DFT results

Calculations on OOH adsorbed on Ru(0001) precovered with 5.9 C2H5 per nm² (1.02 nm² cell) with RPBE//rev-vdW-DF2 (remark: the same calculation in rev-vdW-DF2 missed its lab check on clean surfaces; an adsorbed state may be short-lived; a bond is so stretched that an adsorbate may be little more than its pieces; includes a transfer of charge that depends on the cell, and is probably overstated) yield a change in adsorbate binding energy from the clean surface (positive = weakened, negative = strengthened) of 0.97 eV. Calculations on the O adatom on acetylacetonate-covered Mo(110) (2.3 ligands nm⁻²) (1.75 nm² cell, acac: acetylacetonate) with RPBE//rev-vdW-DF2 (remark: the same calculation in rev-vdW-DF2 missed its lab check on clean surfaces; the layer has a lower arrangement that the search missed; the clean surface's cell may differ in width) yield a change in adsorbate binding energy from the clean surface (positive = weakened, negative = strengthened) of 0.17 eV.